DFT results

rVV10 predicts that CF2OS (P21/c) has a mean electron effective mass of 3.40 electron masses. LDA predicts that Cd8SeTe7 (Pmm2) (on the lattice of Hg8SeTe7) has a mean electron effective mass of 0.03 electron masses. LDA (VWN) gives Sr2SeI2 (R-3m) a mean electron effective mass of 0.77 electron masses. PBEsol gives Ag2SiO3 (P212121) ((001) plane strained biaxially by +1.5%, remaining dimensions unchanged) a mean electron effective mass of 0.59 electron masses.